Simulation summary

PET-OMat-S (machine-learned potential) gives BiScN2 [#12] a K0 of 132 GPa.

SevenNet-0 (machine-learned potential) gives TaAl12 [#204] a K0 of 86 GPa.

MACE-MPA-0 (machine-learned potential) gives ZrTi3TaN5 [#107] a K0 of 264 GPa.

SevenNet-l3i5 (machine-learned potential) predicts that Sn4PbGe3 [P3m1] has a K0 of 46 GPa.